Calculated properties

Crystal & Symmetry & Case & Functional & Remark & Result \\
\hline
AuTeI & P2_1/c, no. 14 & +3% biaxial strain in the (010) plane & LDA & doubtful: it includes the strain energy of another functional's geometry & energy relative to the unstrained cell 11.09 meV/atom \\
Th2SbO2I & P4mm & on the lattice of Th2AsO2I & HSE03 & - & computed band gap 0.0 eV \\
GeSi8C & Imm2 & +3.38% shear strain between [010] and [100] & LDA & - & computed band gap 0.0 eV \\
strontium aluminum zirconium oxide (SrAl2ZrO6) & P4/mmm, no. 123 & at 6 GPa & r2SCAN & - & change in volume -2.603 % \\
ordered Hf0.75Zr0.25O2 & P-42m, no. 111 & -1.5% biaxial strain in the (001) plane & PBE & doubtful & hole mass (harmonic mean over directions) 1.290 m_e \\
NbMoN2 & P3m1 & - & MACE-MPA-0 (machine-learned potential) & - & lowest optical phonon at the zone centre (negative if imaginary) 89.61 cm⁻¹ \\
vanadium selenide (VSe) & Cmcm, no. 63 & at 4 GPa & mBJ & - & largest spin moment on one atom 2.227 μB \\
wurtzite CdSe & - & - & PBEsol & without LO-TO splitting & highest zone-center phonon frequency 186 cm-1 \\